DFT results

| Compound | Space group | System | Theory | Result |
|---|---|---|---|---|
| L12 Au3Ni | - | - | DFT (PBE) | average band velocity magnitude at EF 4.445 10⁵ m/s; Voigt–Reuss–Hill shear modulus 26.04 GPa; Hill-averaged Young's modulus 74.05 GPa; second-order elastic constant C11 170.3 GPa; second-order elastic constant C12 151.2 GPa; second-order elastic constant C44 49.58 GPa |
| In2AsN | P-4m2, #115 | -3% biaxial (001) strain at constant perpendicular cell length | PBE+D3(BJ) | average band velocity magnitude at EF 3.059 10⁵ m/s |